Calculated properties

InGeTe3 (P-31m) / r2SCAN+rVV10 / shortest Ge–Ge distance 2.41 angstrom / nearest-neighbour Ge–Te distance 2.58 angstrom / nearest-neighbour In–Te distance 3.01 angstrom
CsNaSnO3 (Cmcm) / r²SCAN / theoretical band gap E_g 2.53 eV
MgAl2Te4 (I-42m) / r²SCAN / Kurtz–Perry effective second-harmonic generation coefficient d_KP 16.4 pm/V / maximum SHG coefficient d for parallel pump and harmonic polarizations 22.5 pm/V / Miller's delta 0.105 pm/V
ordered Ga0.5Al0.5Sb (I-42d) / r²SCAN / orientationally averaged static dielectric constant ε(0) 13.4 / average polar phonon energy 32 meV / mean phonon frequency 22 meV